Compound, Symmetry, Case, Theory, Result
Tl2KRbCl4, No. 10, "neutral K-on-Rb antisite defect, 32-atom supercell, elemental reference states", SevenNet-0 (machine-learned potential), E_form -0.02 eV
Pd8Nb, -, "film, in (100) orientation,, t_film ≈ 8 Å, surface ∥ parent {110}_cubic, outermost Pd → Pt", rMS-RPBEl, density of states N(E) averaged over approximately E_F ± 0.2 eV 1.228 states/eV per atom
Pb4GeTe5, I4, -, r²SCAN+rVV10, cell volume per atom 32.9 Å³ per atom
AlSiS3, No. 162, -, DFT-r2SCAN, cell volume per atom 19.3 Å³ per atom